Computed values

gas-phase dissociative electron attachment e⁻ + MoCl4(OMe) → MoCl4⁻ + OCH3 by B2GP-PLYP-D3(BJ)//ωB97X-D3(BJ) (remark: not checked against measurements) → thermochemical threshold E_th(0 K) -0.18 eV
gaseous CoH2F, name: fluorodihydridocobalt by B2GP-PLYP-D3(BJ)//ωB97X-D3(BJ) (remark: not checked against measurements; a ground state's spin is unsure; a species has a lower, rearranged form; a structure keeps a stray imaginary mode) → adiabatic electron affinity (AEA) 2.92 eV
zinc blende GaAs (F-43m), Ga-site Au (Au_Ga), charge -2, no free-carrier scattering, 1e20 defects/cm³ by PBEsol (partly with r2SCAN force constants) + T-matrix and Boltzmann transport (remark: the same calculation in r2SCAN missed its lab check on dopants that give free carriers; the defect's scattering is probably a little low; from a small supercell, whose images affect the defect strongly) → κ_ph at T = 200 K 25.9 W m-1 K-1, κ_ph at T = 400 K 15.0 W m-1 K-1, κ_ph at T = 600 K 10.5 W m-1 K-1
Al0.67Sc0.33N (wurtzite), La content 12.5% of cation sites, stress-free, one quasi-random Al26Sc16La6N48 cell, lowest unconstrained path found for polarization reversal in 48 formula units by r²SCAN (remark: not checked against measurements) → switching barrier E_b 34.2 meV per formula unit
4H-SiC (P63mc), Au interstitial (Au_i), net spin 1 μB at charge 0 and 0 μB at charge -1, in a metastable form at charge 0 by HSE (remark: one charge is never the lowest (negative U); such values missed their lab check) → emission FWHM at 0 K for electron capture in charge state 0 0.34 eV, FWHM at 0 K of the luminescence from hole capture by a centre of charge -1 0.37 eV
cubic Si (Fd-3m), interstitial Co at the 30° Shockley partial, Burgers vector 1/6⟨112⟩, line along ⟨110⟩, glide plane (111), core structure: glide set, with its core atoms paired along the line, one defect per 15.4 Å of line by r²SCAN (remark: this method missed its lab check; for the charge and state that HSE06 prefers) → dislocation binding energy for a Fermi level 0.14 eV above the valence band maximum, positive if attractive 0.23 eV, dislocation binding energy for a Fermi level 0.73 eV above the valence band maximum, positive if attractive 0.84 eV
elementary step Mo(HCl)NCl4* → MoNCl4* + HCl* on the Mo/N termination of β-Mo2N(001) by harmonic transition-state theory on rev-vdW-DF2 (remark: this method missed its lab check on barriers; only an estimate, as no saddle converged) → base-10 logarithm of the forward reaction rate constant in s⁻¹ at 200 °C 10.6, base-10 logarithm of the forward reaction rate constant in s⁻¹ at 300 °C 11.0, base-10 logarithm of the forward reaction rate constant in s⁻¹ at 400 °C 11.3, log10 of the reverse rate constant in s⁻¹ at 300 °C, per site at unit coverages 7.7
reaction Ir(acac)* + O* → Ir* + CH3C(O)2CHC(CH3)O* on Ir(211), acac: acetylacetonate by rev-vdW-DF2 (remark: this method puts whole depositions too far uphill) → Δ_rE for separately adsorbed species 1.02 eV